Simulation summary

Formula, Space group, System, Method, Remark, Energy of formation [eV]
TiTaNbO6, C2/m, "neutral Nb-on-Ta antisite (site 1 of 2), 36-atom cell, from the pure elements", DFT (r2SCAN), doubtful: it includes the strain energy of another functional's geometry, 0.73
tetragonal Hf2MgCaP4, "P4/mmm, No. 123", "neutral Ca self-interstitial, vs. pure elements, 32 atoms/cell", SevenNet-0 (machine-learned potential), -, 1.27
tetragonal TiNbSr2O6, "P4/mmm, No. 123", "neutral O vacancy (next to 2 Nb), vs. pure elements, 30 atoms/cell", DFT (r2SCAN), doubtful: it includes the strain energy of another functional's geometry, 6.65
Cu3Au-type Zn3Ti, -, "neutral Ti-on-Zn antisite defect, Ti-rich environment, 32 atoms per supercell", RPBE, doubtful: it includes the strain energy of another functional's geometry, 0.30
rock-salt LaSe, Fm-3m, "neutral N interstitial, 32-atom cell, La-rich", rev-vdW-DF2, doubtful: it includes the strain energy of another functional's geometry, -0.96
rhombohedral CdPbTe2, "R-3m, No. 166", "neutral Pb-on-Te antisite defect, vs. pure elements, 28 atoms/cell", MACE-MPA-0 (machine-learned potential), -, 1.26
ZrTe5, Cmcm, "neutral Zr interstitial, 36-atom cell, Te-rich", rev-vdW-DF2, -, 2.82
trigonal WSiC2, "P3m1, No. 156", "neutral W vacancy, vs. pure elements, 36 atoms/cell", DFT (PBEsol), -, 3.17